DFT results

1. triclinic Na$_{2}$Co$_{5}$O$_{10}$ (space group P$\bar{1}$, No. 2): r²SCAN+U+rVV10 formation energy -1.23 eV per atom
2. monoclinic As$_{4}$Se$_{3}$S$_{3}$(101) surface (space group Cm, No. 8): r²SCAN+rVV10 surface energy 0.24 J/m²
3. orthorhombic Hf$_{4}$CuAu$_{3}$ (space group Pmm2, No. 25): r2SCAN meta-GGA (remark: the magnetic order is undecided) largest atomic moment 0.32 μB, magnetisation 0.18 T, size of the spin polarisation at Fermi level 54 %, lead of parallel spins over the best other order 3 meV per magnetic atom
4. orthorhombic barium zirconium selenide (BaZrSe$_{3}$) (space group Pnma, No. 62): r²SCAN+rVV10 formation energy -1.96 eV per atom
5. monoclinic NaMgZn$_{2}$GaO$_{5}$ (space group P2$_{1}$, No. 4): HSE06 hybrid DFT theoretical band gap 3.73 eV
6. monoclinic Na$_{6}$Ca(SO$_{4}$)$_{4}$(001) surface (space group C2, No. 5): r²SCAN+rVV10 (remark: from the mean of two faces 0.5 eV apart) semilocal ionisation energy 7.67 eV, semilocal electron affinity 1.62 eV
7. TlSnF3 (space group R3c): r2SCAN meta-GGA binding energy of a hydrogen-like donor 185.0 meV, orbital radius of a hydrogen-like donor 4.0 Å, static permittivity that screens a point charge 11.9
8. orthorhombic ScW$_{2}$B$_{3}$(113) surface (space group Cmcm, No. 63): r2SCAN meta-GGA work function 4.23 eV
9. triclinic Ba$_{3}$Nb$_{2}$O$_{7}$(O$_{2}$) (space group P1, No. 1): r2SCAN meta-GGA theoretical least direct gap 4.33 eV
10. SrAs2O6 (space group P-31m): r2SCAN meta-GGA theoretical least direct gap 4.68 eV
11. fcc La (space group Fm-3m): r²SCAN+rVV10 theoretical band gap 0.00 eV [observed: band gap 0 eV (fcc, a metal, no gap)]
12. osarsite (OsAsS): r2SCAN meta-GGA bulk modulus 184 GPa